Within DFT-HSE06, tetragonal Au2CoCu2In2Ni [P-4m2, No. 115] (superlattice period 1 + 1) (remark: not the ground state) is found to have a mean density of states in a window of roughly ±0.4 eV centred on E_F of 0.286 states/eV per atom, a spin polarization near E_F of -6.91 % and a largest atomic spin magnetic moment of 2.030 μB.
tetragonal AlNbRu2 [P4/mmm, No. 123] was studied in DFT-r2SCAN, where its mean density of states in a window of roughly ±0.4 eV centred on E_F equals 0.178 states/eV per atom.